First-principles data

* TiN(100)-supported In_2 cluster (bare support), lowest-energy structure found, unreacted with the surface: r2SCAN+rVV10 (remark: this method missed its lab check) average adatom–adatom binding energy per atom of the cluster, isolated-adatom reference (positive = attractive) 0.41 eV, reaction energy for cluster(N) → cluster(N−1) + isolated adatom, all adsorbed 0.82 eV, cohesive energy per atom of the adsorbed cluster, including its bonding to the surface, vs. free atoms (positive = bound) 2.33 eV
* a 2-atom W cluster on Si(100)-(2×1), with one H on each dimer atom, lowest form found, including any reaction with the surface: rev-vdW-DF2 (remark: the same calculation in r2SCAN+rVV10 missed its lab check; an atom lies within the surface; includes the cost of raising sunken adatoms to the surface; it reacts with the surface, and a lower structure may well be missing) average adatom–adatom binding energy per atom of the cluster, isolated-adatom reference (positive = attractive) 1.34 eV
* 5-atom Mn cluster supported on α-cristobalite SiO$_2$(101) with a single-silanol density of 4.9 nm⁻², lowest-energy structure found, unreacted with the surface: PBEsol (remark: the same calculation in r2SCAN+rVV10 missed its lab check; rests on an intact structure that is metastable against reacting with the surface; its magnetic state differs between methods) average adatom–adatom binding energy per atom of the cluster, isolated-adatom reference (positive = attractive) 1.34 eV, cohesive energy per atom of the adsorbed cluster, including its bonding to the surface, vs. free atoms (positive = bound) 1.83 eV, E_3 + E_2 − E$_N$ (adsorbed clusters, N the total number of atoms) 3.75 eV
* Ni_4 on θ-TaN(0001) terminated by 1 ML NH at the next N sites, lowest-energy structure found, unreacted with the surface: RPBE (remark: the same calculation in r2SCAN+rVV10 missed its lab check; rests on an intact structure that is metastable against reacting with the surface; an idealized termination) average adatom–adatom binding energy per atom of the cluster, isolated-adatom reference (positive = attractive) 0.50 eV, formation energy per atom relative to the bulk metal 1.91 eV, cohesive energy per atom of the adsorbed cluster, including its bonding to the surface, vs. free atoms (positive = bound) 2.23 eV, E_2 + E_2 − E$_N$ (adsorbed clusters, N the total number of atoms) 1.65 eV
* a 2-atom Mo cluster on Ru(0001), with a full layer of H in fcc hollows, lowest form found, including any reaction with the surface: RPBE (remark: the same calculation in r2SCAN+rVV10 missed its lab check; it reacts with the surface, and a lower structure may well be missing) average adatom–adatom binding energy per atom of the cluster, isolated-adatom reference (positive = attractive) 0.79 eV, formation energy per atom relative to the bulk metal 1.63 eV, cohesive energy per atom of the adsorbed cluster, including its bonding to the surface, vs. free atoms (positive = bound) 4.02 eV
* a 6-atom Rh cluster on a free monolayer of MoS2, with one top S in 16 missing, lowest form found, unreacted with the surface: r2SCAN+rVV10 (remark: this method missed its lab check; each separated part has a vacancy of its own; rests on an intact structure that is metastable against reacting with the surface; the program warned about an electronic state) average adatom–adatom binding energy per atom of the cluster, isolated-adatom reference (positive = attractive) -0.60 eV, reaction energy for cluster(N) → cluster(N−1) + isolated adatom, all adsorbed -0.31 eV, E_4 + E_2 − E$_N$ (adsorbed clusters, N the total number of atoms) 0.02 eV, E_3 + E_3 − E$_N$ (adsorbed clusters, N the total number of atoms) -0.86 eV
* Ag_6 on single-layer WS$_2$, lowest-energy structure found, unreacted with the surface: HSE06+D3(BJ)//r2SCAN+rVV10 (remark: the same calculation in r2SCAN+rVV10 missed its lab check) average adatom–adatom binding energy per atom of the cluster, isolated-adatom reference (positive = attractive) 1.12 eV, cohesive energy per atom of the adsorbed cluster, including its bonding to the surface, vs. free atoms (positive = bound) 1.83 eV, E_4 + E_2 − E$_N$ (adsorbed clusters, N the total number of atoms) 2.09 eV
* Mo_3 cluster on fluorinated α-Al$_2$O$_3$(0001) (15.3 bridging F/nm²), lowest-energy structure found, unreacted with the surface: rev-vdW-DF2 (remark: the same calculation in r2SCAN+rVV10 missed its lab check; the flat form isn't level) average adatom–adatom binding energy per atom of the cluster, isolated-adatom reference (positive = attractive) 2.33 eV, reaction energy for cluster(N) → cluster(N−1) + isolated adatom, all adsorbed 2.57 eV, formation energy per atom relative to the bulk metal 4.29 eV, cohesive energy per atom of the adsorbed cluster, including its bonding to the surface, vs. free atoms (positive = bound) 2.47 eV